DFT results

Ba₂IrPtIn₄ (Amm2, No. 38) ([010] axis strained uniaxially by +2%) was studied in DFT (r2SCAN), where its a-axis length equals 8.006 Å, its unit-cell edge length b equals 4.606 Å, its density equals 8.707 g cm⁻³, its avg. NN distance rNN equals 2.878 Å, its distance from Ba to its farthest first-shell neighbor equals 3.767 Å and its ⟨ε⊥⟩ equals -0.861 %.

Ag₄Tl₄S₆TeSe (P1, No. 1) ([001] axis strained uniaxially by +2.4%) was studied in DFT (PBEsol), where its a-axis length equals 7.174 Å, its unit-cell edge length b equals 7.205 Å, its c-axis length equals 8.622 Å, its density equals 6.465 g cm⁻³, its avg. NN distance rNN equals 2.536 Å and its smallest first-neighbour distance of selenium equals 2.627 Å.

Within RPA@r2SCAN, gallium orthoniobate (Cmmm, No. 65) is found to have a formation energy of -2.5 eV per atom.

MnNi₁₀ (C2/m, No. 12) was studied in DFT (PBEsol), where its N(E) within ~0.4 eV of EF equals 1.438 states/eV per atom, its spin polarisation of the electronic states near the Fermi level equals -39.38 % and its maximum atom-resolved spin moment equals 3.031 μ_B.